Crystal	Symmetry	Case	Theory	Remark	Result	expt.
ScVO3	Pnma	+0.5% uniaxial strain along [010]	DFT (PBEsol)	-	volume 10.0 Å3/atom	-
CoZn6Pd	P4/mmm	-	LDA (VWN)	-	average DOS within approximately ±0.2 eV of the Fermi level 0.507 states/eV per atom	-
Ir2HgGa	P42/mmc, no. 131	-	PET-OMAD-S (machine-learned potential)	-	bulk elastic modulus 208 GPa	-
rock salt indium phosphide	Fm-3m, no. 225	-	MS0	-	calculated band gap 0.00 eV	InP (phase not stated): band gap = 1.42 eV (0 K, direct, at zone centre)
Sc4O	Cmce	+2.4% shear strain between [001] and [010]	r2SCAN meta-GGA	-	nearest-neighbor distance averaged over all atoms 2.236 Å; shortest bond length from Sc to its first coordination sphere 2.222 Å; longest Sc bond length in the first coordination shell 2.260 Å	-
MnS (manganese sulfide)	R-3m, no. 166	-	DFT (PBEsol)	-	direction-averaged hole mass m_h (harmonic mean) 0.221 m_e; largest single-site spin moment (m_max) 4.038 Bohr magnetons	MnS (α, Fm-3m): ordered moment = 5 μB (for Mn, low temperature, neutron diffraction)
FePd2PtNi4	Pmmm, no. 47	-	r2SCAN meta-GGA	-	magnetic moment 0.92 μ_B/atom	-
Rh7Zn	Fm-3m, no. 225	-	GFN1-xTB (tight binding)	-	lowest ω_opt(Γ) (< 0 if imaginary) 77.72 cm⁻¹	-
RbInAsH	P63mc	-	r2SCAN meta-GGA	-	electron band mass 0.09 m_e	-
CsCl-type ThBi	-	-	r2SCAN meta-GGA	-	average DOS within approximately ±0.4 eV of the Fermi level 0.907 states/eV per atom	-
In4Ga2N3As3	P-4m2, no. 115	-	PET-MAD-S 1.6 (machine-learned potential)	-	volume 19.7 Å3/atom	-
C28H26N4S4	P-1, no. 2	-	rVV10	doubtful: the cell isn't fully relaxed; without LO-TO splitting	top zone-centre optical mode 3019 cm⁻¹	-
RbKMgSnTe4	P422, no. 89	-	r2SCAN meta-GGA	-	ΔH_f -0.91 eV per atom	-
cubic BaPbO3	Pm-3m	-	DFT-LDA	-	average DOS within approximately ±0.2 eV of the Fermi level 0.389 states/eV per atom	-
Rh7Cd	Fm-3m, no. 225	-	DFT (PBEsol)	-	volume 14.0 Å3/atom	-
CoPt3Ni2Ta3	Imm2, no. 44	-	r2SCAN meta-GGA	-	magnetic moment 0.30 μ_B/atom	-